Compound & Space group & System & Theory & Result \\
\hline
monoclinic Ca$_{4}$Nb$_{2}$O$_{9}$ & P2$_{1}$/c, No. 14 & - & r2SCAN & highest polar longitudinal frequency 802 cm-1 \\
CdAl4O7 & C2/c & electrons & HSE06+SOC & Seebeck coefficient at 600 K (doping 1e+18 per cm³) -472 μV/K; Seebeck coefficient at 600 K (doping 1e+19 per cm³) -277 μV/K; Seebeck coefficient at 600 K (doping 1e+20 per cm³) -109 μV/K \\
orthorhombic AlBa$_{2}$ScTe$_{5}$ & Cmc2$_{1}$, No. 36 & T = 600 K & r²SCAN+rVV10 & median speed (heat carriers along the best direction) 1.3 km/s; median lifetime (heat carriers along the best direction) 4.2 ps \\
tetragonal BaMg$_{4}$Si$_{3}$ & P4/mmm, No. 123 & electron carriers & HSE06+SOC & Seebeck coefficient at 900 K (doping 1e+18 per cm³) 44 μV/K; Seebeck coefficient at 900 K (doping 1e+19 per cm³) 42 μV/K; Seebeck coefficient at 900 K (doping 1e+20 per cm³) 23 μV/K; Seebeck coefficient at 900 K (doping 1e+21 per cm³) -53 μV/K \\
γ-manganese(III) oxide hydroxide & P2$_{1}$/c, No. 14 & - & r²SCAN+U & mean on site force constant (Mn) 324 N/m; mean on site force constant (O) 275 N/m; mean on site force constant (H) 192 N/m \\
monoclinic HoLiO$_{2}$ & P2$_{1}$/c, No. 14 & T = 300 K & r2SCAN & median free path (heat carriers) 45 nm; median speed (heat carriers) 2.7 km/s; median lifetime (heat carriers) 15 ps \\
BaGaSnH & P3m1 & - & HSE06 & electronic permittivity 14.5; refractive index 3.81; birefringence 0.926; reflectance below the gap 0.341; electronic polarisability 19.0 Å³ per formula unit \\
wolframite-type ScNbO4 & P2/c & electrons & r²SCAN+SOC & highest power factor over relaxation time (300 K) 19 ×10¹⁰ W/(m K² s); highest power factor over relaxation time (600 K) 36 ×10¹⁰ W/(m K² s); highest power factor over relaxation time (900 K) 38 ×10¹⁰ W/(m K² s) \\